Compound  Symmetry  Functional  Electronic mean free path ℓ (300 K, phonon scattering only) [nm]  Electron-phonon resistivity ρ_e-ph at T = 300 K [μΩ·cm]
Fe3Rh  P4/mmm  phonons alone in PBEsol, with the spins held in order, at 300 K  16.0  8.28